Relaxed structures from a DFT study of a regular Al-O bond near the interface of amorphous Al2O3 on SnO(001)

They can include metastable forms and reference structures, such as a clean host or a free molecule. Learned potentials proposed many of the starting structures, and made any amorphous part.

A reaction's end (Al50H2O123Sn48), relaxed in HSE06+D3(BJ):
223
Lattice="10.7281 0 0 0 10.7281 0 0 0 28.4067" pbc="T T T"
Sn 9.827 4.65 1.644
Sn 6.97 1.911 1.681
Sn 1.628 1.967 1.701
Sn 4.423 4.583 1.664
Sn 7.1 7.327 1.653
Sn 9.637 10.04 1.662
Sn 1.784 7.388 1.833
Sn 4.247 9.957 1.888
O 8.405 3.299 2.717
O 0.206 0.669 2.84
O 5.839 5.914 2.78
O 0.499 6.048 2.839
O 3.159 5.98 2.831
O 8.524 5.982 2.807
O 5.681 8.594 2.833
O 0.319 8.729 2.799
O 2.871 0.615 2.936
O 5.565 0.552 2.894
O 8.233 0.633 2.907
O 5.717 3.235 2.911
O 3.042 3.292 2.864
O 0.348 3.354 2.931
O 8.374 8.672 2.889
O 3.001 8.643 3.131
Sn 7.133 4.61 3.931
Sn 4.313 1.956 4.035
Sn 9.653 1.991 3.975
Sn 1.745 4.638 4.001
Sn 4.467 7.229 4.032
Sn 9.763 7.336 3.963
Sn 7 9.974 4.017
Sn 1.541 10.049 4.06
Sn 1.63 1.875 6.446
Sn 6.993 1.867 6.438
Sn 4.415 4.545 6.44
Sn 9.777 4.555 6.427
Sn 1.736 7.243 6.438
Sn 7.104 7.239 6.438
Sn 4.308 9.908 6.448
Sn 9.668 9.913 6.445
O 3.023 3.207 7.548
O 8.389 3.208 7.532
O 0.333 8.573 7.539
O 5.703 8.565 7.543
O 0.246 0.528 7.579
O 2.923 0.521 7.588
O 5.608 0.517 7.578
O 8.288 0.528 7.592
O 0.333 3.211 7.63
O 5.707 3.202 7.634
O 0.443 5.893 7.566
O 3.116 5.887 7.583
O 5.803 5.885 7.571
O 8.479 5.888 7.579
O 3.027 8.567 7.655
O 8.389 8.569 7.651
Sn 4.313 1.856 8.716
Sn 9.674 1.86 8.704
Sn 1.73 4.548 8.705
Sn 7.098 4.544 8.704
Sn 4.421 7.22 8.715
Sn 9.784 7.22 8.716
Sn 1.627 9.902 8.72
Sn 6.989 9.906 8.723
Sn 1.627 1.732 11.099
Sn 6.962 1.785 11.148
Sn 9.762 4.414 11.1
Sn 4.429 4.493 11.096
Sn 1.796 7.159 11.164
Sn 7.095 7.207 11.197
Sn 4.32 9.844 11.22
Sn 9.651 9.805 11.191
O 3.032 3.105 12.126
O 8.349 3.111 12.208
O 0.224 0.39 12.271
O 2.9 0.447 12.333
O 8.25 0.41 12.284
O 0.344 3.061 12.265
O 5.669 3.163 12.331
O 0.46 5.772 12.258
O 3.14 5.801 12.285
O 5.818 5.843 12.26
O 8.507 5.843 12.271
O 0.351 8.421 12.302
O 5.748 8.544 12.337
O 5.587 0.486 12.358
O 3.045 8.491 12.427
O 8.446 8.469 12.54
Sn 9.837 7.07 13.309
Sn 9.673 1.765 13.424
Sn 1.786 4.384 13.361
Sn 7.028 4.456 13.447
Sn 4.271 1.834 13.459
Sn 4.426 7.133 13.514
Sn 1.628 9.849 13.508
Sn 6.981 9.886 13.528
H 9.479 4.367 13.66
H 9.802 4.32 14.337
O 10.607 4.569 15.841
Al 10.486 6.534 15.933
O 1.6 6.281 16.127
O 3.151 8.849 16.49
Al 1.47 4.59 16.707
O 0.171 8.223 16.693
O 9.045 6.091 17.012
Al 1.952 7.758 17.002
O 2.697 3.526 17.117
Al 9.647 4.439 17.307
O 8.977 0.089 17.376
O 0.646 1.679 17.396
Al 3.946 9.824 17.649
O 8.736 3.019 17.713
Al 9.954 9.325 17.688
O 5.907 4.078 17.754
Al 2.276 2.047 17.888
O 3.465 0.739 17.964
Al 9.787 1.556 17.968
O 8.392 8.587 18.019
O 5.739 9.451 18.036
O 0.406 4.747 18.23
Al 7.422 10.259 18.253
Al 7.05 3.02 18.471
Al 8.445 6.905 18.456
O 4.458 6.733 18.557
O 1.812 7.16 18.711
O 6.798 1.275 18.776
O 6.845 6.686 18.98
Al 5.62 7.953 19.037
Al 5.827 5.192 19.09
O 3.158 9.36 19.177
O 0.065 9.464 19.257
Al 0.59 6 19.483
O 9.685 1.255 19.684
O 2.301 1.999 19.747
O 9.541 6.253 19.664
Al 3.33 6.219 19.768
Al 3.105 0.326 19.881
O 7.163 4.132 19.887
Al 1.674 8.631 19.985
O 7.765 10.154 20.033
O 1.987 5.095 20.306
Al 6.506 0.818 20.537
O 4.652 5.193 20.493
Al 9.629 10.125 20.509
O 4.646 0.637 20.715
O 0.635 7.343 20.845
O 5.768 8.443 20.762
Al 2.182 3.364 20.872
O 3.084 7.415 21.096
O 1.97 10.05 21.136
Al 10.073 2.055 21.153
Al 9.486 6.734 21.438
O 9.021 8.517 21.373
O 6.33 2.334 21.491
O 0.652 3.109 21.643
Al 7.327 3.923 21.647
Al 7.31 9.052 21.587
O 10.148 0.434 21.902
O 3.645 3.217 21.863
O 8.93 3.188 21.878
Al 4.705 1.844 22.025
O 7.949 5.848 21.969
Al 4.548 7.972 21.971
Al 1.579 6.466 22.122
O 6.927 10.719 22.161
Al 4.421 4.888 22.28
O 10.663 5.635 22.392
O 5.066 6.536 22.782
Al 2.173 9.519 22.788
Al 10.189 3.952 22.963
O 2.714 5.331 22.961
O 3.933 9.263 23.013
O 6.087 4.364 23.067
O 6.975 8.279 23.143
Al 6.801 6.39 23.193
O 1.578 7.884 23.273
Al 10.574 0.608 23.62
O 4.469 1.122 23.61
Al 7.446 0.651 23.669
O 1.443 10.65 23.884
O 10.571 2.338 23.959
O 7.359 2.307 24.177
O 9.005 10.72 24.165
O 9.194 4.437 24.379
Al 4.738 10.019 24.404
Al 5.931 3.384 24.729
O 4.07 3.703 24.704
Al 2.734 4.857 24.682
O 7.213 6.67 24.892
Al 6.997 8.478 24.943
O 6.481 10.433 24.873
Al 1.528 7.473 24.972
Al 3.806 1.862 25.145
O 1.148 4.334 25.24
O 5.204 8.443 25.299
Al 8.461 3.029 25.457
O 2.963 6.465 25.459
O 0.02 6.75 25.489
Al 0.562 2.583 25.597
O 2.162 1.866 25.737
Al 10.163 5.059 25.733
O 3.671 10.652 25.675
Al 1.753 0.03 25.837
O 1.505 8.94 25.838
O 5.364 2.071 25.941
O 7.056 4.061 25.942
Al 9.149 10.627 25.946
O 0.025 0.61 25.968
O 8.536 8.89 26.052
Al 4.392 7.241 26.338
Al 7.136 5.745 26.385
Al 6.382 0.772 26.478
O 8.087 1.206 26.475
O 9.927 3.351 26.479
Al 9.663 7.584 26.682
O 8.847 6.008 26.884
O 5.616 6.253 27.029
Al 3.942 10.021 27.432
O 3.485 8.267 27.466
Al 1.664 8.714 27.622
O 5.581 10.531 27.629
O 2.184 10.434 27.711
O 0.01 8.192 27.896

A reaction's end (Al50H2O123Sn48), relaxed in HSE06+D3(BJ):
223
Lattice="10.7281 0 0 0 10.7281 0 0 0 28.4067" pbc="T T T"
Sn 7.004 2.216 1.598
Sn 4.432 4.88 1.627
Sn 9.898 4.973 1.614
Sn 7.117 7.629 1.593
Sn 9.699 10.318 1.623
Sn 1.673 2.249 1.684
Sn 1.797 7.661 1.91
Sn 4.247 10.225 1.862
O 8.447 3.611 2.628
O 5.858 6.209 2.729
O 8.551 6.299 2.745
O 5.591 0.843 2.802
O 8.274 0.94 2.808
O 0.239 0.961 2.81
O 5.764 3.526 2.846
O 3.077 3.566 2.845
O 3.178 6.261 2.843
O 5.704 8.886 2.803
O 0.34 9.022 2.827
O 8.391 8.985 2.826
O 2.905 0.894 2.916
O 0.402 3.637 2.897
O 0.514 6.334 2.901
O 3.018 8.922 3.15
Sn 9.674 2.299 3.912
Sn 7.172 4.91 3.861
Sn 7.031 10.291 3.944
Sn 4.371 2.245 3.988
Sn 1.782 4.902 4.012
Sn 4.518 7.515 4.018
Sn 9.748 7.645 3.955
Sn 1.567 10.359 4.063
Sn 1.672 2.24 6.397
Sn 7.036 2.236 6.375
Sn 4.469 4.877 6.392
Sn 9.836 4.952 6.379
Sn 1.772 7.601 6.399
Sn 7.139 7.602 6.386
Sn 4.339 10.24 6.393
Sn 9.699 10.312 6.392
O 8.442 3.607 7.444
O 0.275 0.929 7.535
O 2.959 0.86 7.518
O 5.642 0.857 7.499
O 8.322 0.927 7.548
O 3.077 3.544 7.503
O 3.168 6.225 7.515
O 5.853 6.223 7.511
O 8.535 6.29 7.527
O 5.734 8.908 7.5
O 0.366 8.97 7.468
O 5.762 3.54 7.597
O 0.392 3.609 7.573
O 0.489 6.288 7.555
O 3.054 8.904 7.613
O 8.412 8.97 7.575
Sn 9.713 2.273 8.65
Sn 4.359 2.195 8.659
Sn 1.789 4.915 8.665
Sn 7.157 4.913 8.65
Sn 4.461 7.559 8.665
Sn 9.82 7.629 8.663
Sn 1.659 10.277 8.663
Sn 7.02 10.283 8.66
Sn 1.674 2.186 11.038
Sn 9.702 10.313 11.035
Sn 6.989 2.248 11.064
Sn 4.53 4.855 11.069
Sn 9.853 4.947 11.08
Sn 1.84 7.579 11.101
Sn 7.146 7.595 11.097
Sn 4.327 10.208 11.118
O 3.108 3.477 12.093
O 8.431 3.629 12.105
O 0.385 8.966 12.119
O 2.916 0.814 12.217
O 5.605 0.849 12.216
O 0.238 0.902 12.194
O 8.271 0.918 12.184
O 0.402 3.584 12.219
O 3.235 6.174 12.197
O 5.92 6.2 12.209
O 5.765 8.898 12.226
O 0.551 6.309 12.286
O 8.6 6.329 12.261
O 8.452 8.989 12.298
O 5.764 3.531 12.356
O 3.067 8.859 12.384
Sn 9.672 2.227 13.309
Sn 1.857 4.831 13.306
Sn 9.865 7.678 13.269
Sn 4.328 2.187 13.396
Sn 7.191 4.897 13.403
Sn 4.497 7.514 13.431
Sn 1.641 10.274 13.404
Sn 7.013 10.301 13.377
H 10.029 5.469 14.605
H 10.422 4.184 15.181
Al 10.339 6.542 15.834
O 10.659 3.66 15.977
O 1.34 5.962 16.221
O 3.092 8.504 16.541
O 0.144 8.067 16.712
Al 1.431 4.279 16.83
O 9.104 5.791 16.991
Al 1.861 7.452 17.048
O 2.671 3.234 17.224
Al 9.615 4.129 17.366
O 8.909 10.57 17.432
O 0.622 1.298 17.535
Al 9.918 9.114 17.744
Al 3.889 9.505 17.684
O 8.683 2.742 17.804
O 5.857 3.794 17.803
O 3.437 0.428 18.006
Al 2.248 1.732 17.96
O 8.375 8.303 18.001
Al 9.74 1.282 18.052
O 5.694 9.155 18.06
O 0.349 4.438 18.293
Al 7.364 9.983 18.284
Al 8.434 6.623 18.441
Al 6.992 2.738 18.53
O 4.425 6.437 18.612
O 1.754 6.873 18.75
O 6.739 0.993 18.822
O 6.826 6.402 18.956
Al 5.787 4.919 19.129
Al 5.594 7.662 19.067
O 3.12 9.059 19.224
O 0.016 9.198 19.318
Al 0.551 5.712 19.533
O 9.502 5.988 19.682
O 9.6 0.975 19.763
O 2.293 1.702 19.812
Al 3.301 5.934 19.832
Al 3.08 0.024 19.932
O 7.12 3.867 19.932
Al 1.628 8.352 20.031
O 7.715 9.85 20.055
O 1.957 4.807 20.33
Al 6.471 0.539 20.578
O 4.628 4.925 20.554
Al 9.586 9.861 20.573
O 4.618 0.349 20.765
O 5.733 8.146 20.793
Al 2.146 3.082 20.914
O 0.594 7.064 20.888
O 3.04 7.137 21.148
Al 10.027 1.784 21.218
O 1.936 9.768 21.177
O 8.986 8.25 21.424
O 6.292 2.063 21.526
Al 9.444 6.47 21.468
Al 7.271 8.776 21.617
O 0.607 2.85 21.667
Al 7.283 3.658 21.689
O 8.886 2.926 21.932
O 3.605 2.954 21.911
O 10.129 0.166 21.965
O 7.907 5.592 22
Al 4.511 7.701 22.015
Al 4.666 1.58 22.055
Al 1.534 6.212 22.187
O 6.922 10.455 22.186
Al 4.379 4.621 22.34
O 10.619 5.372 22.429
O 5.02 6.269 22.84
Al 2.14 9.258 22.833
Al 10.146 3.697 23.007
O 2.669 5.075 23.014
O 3.901 9.004 23.046
O 6.056 4.103 23.104
Al 6.761 6.133 23.229
O 6.92 8.021 23.173
O 1.537 7.63 23.331
O 4.439 0.87 23.641
Al 7.42 0.406 23.695
Al 10.551 0.36 23.691
O 1.428 10.404 23.921
O 10.548 2.101 23.993
O 7.33 2.059 24.219
O 8.969 10.474 24.203
O 9.162 4.191 24.428
Al 4.704 9.773 24.436
O 4.042 3.468 24.737
Al 2.705 4.623 24.742
Al 5.902 3.138 24.766
O 7.177 6.421 24.924
O 6.448 10.191 24.892
Al 1.498 7.234 25.04
Al 6.958 8.231 24.974
Al 3.775 1.619 25.171
O 1.116 4.103 25.298
O 5.169 8.204 25.332
Al 8.427 2.783 25.508
O 2.937 6.231 25.523
O 10.713 6.514 25.545
Al 0.533 2.354 25.634
O 3.648 10.424 25.706
O 2.131 1.635 25.755
Al 10.127 4.822 25.783
O 1.487 8.706 25.892
Al 1.729 10.524 25.866
O 10.719 0.369 25.965
O 5.332 1.83 25.972
O 7.019 3.822 25.982
Al 9.114 10.381 25.982
O 8.489 8.649 26.078
Al 7.098 5.508 26.42
Al 4.36 7.031 26.403
Al 6.357 0.527 26.489
O 8.059 0.968 26.509
O 9.895 3.109 26.527
Al 9.617 7.355 26.725
O 8.803 5.774 26.925
O 5.597 6.044 27.082
O 3.469 8.074 27.531
Al 3.909 9.828 27.472
O 5.577 10.28 27.643
Al 1.613 8.532 27.695
O 2.144 10.252 27.721
O 10.668 8.013 27.924
